Computed values

r²SCAN+rVV10 predicts that C2H6Hg (P21/c) (external pressure of 1 GPa) has an electron effective mass of 0.99 m_e.

r2SCAN predicts that Rb4TiVF10 (C2/m) has a magnetic moment of 0.19 μB/atom.

PET-OMat-S (machine-learned potential) gives NbCrMo6 (P4/mmm) a formation energy of 0.01 eV/atom.

r2SCAN predicts that AlB2N3 (P63mc) has a volume of 7.4 Å³/atom.

HISS predicts that Fe7InN2 (Fm-3m) (+1.5% biaxial (001) strain at constant perpendicular cell length) has a largest spin moment on one atom of 3.083 μB.

PBEsol predicts that HgCd2SSe2 (Imm2) has a volume of 27.2 Å³/atom.

PBEsol predicts that TlMgSbBr6 (P312) (remark: without LO-TO splitting) has a highest zone-center phonon of 241 cm-1.

mBEEF gives HgZnSeTe (C2) (P1 order with 50% unlike pairs) (remark: doubtful: it includes the strain energy of another functional's geometry) a formation energy of -0.40 eV/atom.

PBEsol predicts that Gd2CN2O2 (P-3m1) ((0001) biaxial strain, ε = +1.5%) has a strain normal to the (0001) plane of -1.154 %.

rMS-RPBEl predicts that Sr2InBi5 (I4/mmm) (relaxed from Fmmm) has a density of states within about 0.2 eV of the Fermi level of 0.555 states/eV per atom and an energy relative to the I4/mmm structure of 0.00 meV/atom.

MACE-MPA-0 (machine-learned potential) gives Ni4BSi (P4/mmm) a formation energy of -0.29 eV/atom.

SevenNet-0 (machine-learned potential) gives CdHg3S2Te2 (R3m) a formation energy of -0.21 eV/atom.